{"formula": "tungsten selenide (WSe2)", "case": "sheet, +1% in-plane biaxial strain", "xc": "DFT (PBE)", "mean distance to the nearest neighbour [Å]": 2.555, "height between the outermost atoms [Å]": 3.336, "shortest distance from Se to its first shell of neighbours [Å]": 2.555, "longest distance from Se to its first shell of neighbours [Å]": 2.555}
{"formula": "intermetallic Au3In4Sn2", "sg": "P-3m1, No. 164", "case": "+2.25% [0001] uniaxial strain, lateral dimensions fixed", "xc": "r2SCAN meta-GGA", "mean distance to the nearest neighbour [Å]": 2.873, "shortest distance from Sn to its first shell of neighbours [Å]": 2.895, "longest distance from Sn to its first shell of neighbours [Å]": 2.925}
{"formula": "18R-ZnS", "sg": "R3m", "case": "+1% uniaxial strain along [0001], other dimensions held", "xc": "DFT (PBEsol)", "mean distance to the nearest neighbour [Å]": 2.327, "shortest distance from Zn to its first shell of neighbours [Å]": 2.326, "longest distance from Zn to its first shell of neighbours [Å]": 2.337}
{"formula": "tungsten titanium vanadium oxide (WTi2VO8)", "sg": "C222, No. 21", "case": "+3.6% [010] uniaxial strain, lateral dimensions fixed", "xc": "DFT (PBEsol)", "mean distance to the nearest neighbour [Å]": 1.932, "shortest distance from V to its first shell of neighbours [Å]": 1.991, "longest distance from V to its first shell of neighbours [Å]": 2.004}
{"formula": "cesium oxide (Cs2O)", "sg": "R-3m, No. 166", "case": "+3% [1-100] uniaxial strain, lateral dimensions fixed", "xc": "DFT (PBE)", "mean distance to the nearest neighbour [Å]": 2.892, "shortest distance from O to its first shell of neighbours [Å]": 2.892, "longest distance from O to its first shell of neighbours [Å]": 2.956}
{"formula": "ruthenium nickel silicide (Ru2NiSi6)", "sg": "I4/mmm, No. 139", "case": "at the lattice parameters of Co2NiSi6", "xc": "r2SCAN meta-GGA", "mean distance to the nearest neighbour [Å]": 2.288, "mean distance from the Ru site to its 8 nearest neighbours [Å]": 2.334}
{"formula": "ordered Ge1.5Si1.5N4", "sg": "P-6, No. 174", "case": "+3% [1-100] uniaxial strain, lateral dimensions fixed", "xc": "DFT (PBEsol)", "mean distance to the nearest neighbour [Å]": 1.787, "shortest distance from Ge to its first shell of neighbours [Å]": 1.842, "longest distance from Ge to its first shell of neighbours [Å]": 1.893}
{"formula": "rock-salt YAs", "case": "at the lattice parameters of YP", "xc": "DFT (PBE)", "mean distance to the nearest neighbour [Å]": 2.834, "mean distance from the As site to its 6 nearest neighbours [Å]": 2.834}
{"formula": "MoSeS", "sg": "C2/m", "case": "+2% biaxial strain in the (100) plane, other dimensions held", "xc": "r²SCAN+D3(BJ)", "mean distance to the nearest neighbour [Å]": 2.455, "shortest distance from Mo to its first shell of neighbours [Å]": 2.411, "longest distance from Mo to its first shell of neighbours [Å]": 2.545}
{"formula": "gallium selenide (GaSe)", "case": "sheet, uniaxial strain of +0.8% parallel to the shortest primitive vector", "xc": "DFT (PBEsol)", "mean distance to the nearest neighbour [Å]": 2.455, "height between the outermost atoms [Å]": 4.800, "shortest distance from Se to its first shell of neighbours [Å]": 2.468, "longest distance from Se to its first shell of neighbours [Å]": 2.474, "transverse strain in the plane [%]": -0.201}
{"formula": "indium aluminum arsenide (In2AlAs3)", "sg": "Imm2, No. 44", "case": "at the lattice parameters of In2AlP3", "xc": "DFT (PBEsol)", "mean distance to the nearest neighbour [Å]": 2.427, "mean distance from the As site to its 4 nearest neighbours [Å]": 2.486}
{"formula": "tin selenide (SnSe2)", "case": "sheet, at the lattice parameters of SnS2", "xc": "DFT (PBE)", "mean distance to the nearest neighbour [Å]": 2.696, "height between the outermost atoms [Å]": 3.293, "mean distance from the Se site to its 3 nearest neighbours [Å]": 2.696}